Calculated properties

thorium zirconium oxide ThZr<sub>2</sub>O<sub>6</sub> (C2/m)
functional: DFT (PBEsol)
remark: doubtful
hole conductivity effective mass (directional harmonic mean): 1.212 mₑ

barium magnesium fluoride Ba<sub>2</sub>MgF<sub>6</sub> (P-3m1)
functional: r2SCAN meta-GGA
hole conductivity effective mass (directional harmonic mean): 1.756 mₑ

Ba2Ag2S2Se (C2/m)
functional: r2SCAN meta-GGA
hole conductivity effective mass (directional harmonic mean): 0.864 mₑ

As1 Ca1 Cl1 Zn1 (R-3m)
functional: r²SCAN+D3(BJ)
hole conductivity effective mass (directional harmonic mean): 0.335 mₑ

SrBaCdPbTe4 (P-1)
functional: r2SCAN meta-GGA
hole conductivity effective mass (directional harmonic mean): 0.572 mₑ

Cu2 S2 Se1 Si1 (Imm2)
functional: DFT (PBEsol)
remark: doubtful: the gap is so narrow that the bands may be inverted
hole conductivity effective mass (directional harmonic mean): 0.245 mₑ

ordered Li<sub>4</sub>Sr<sub>0.5</sub>Ca<sub>0.5</sub>Bi<sub>2</sub> (P2/m)
functional: DFT-LDA
hole conductivity effective mass (directional harmonic mean): 0.168 mₑ

WSTe (Pm)
functional: optB88-vdW
hole conductivity effective mass (directional harmonic mean): 1.279 mₑ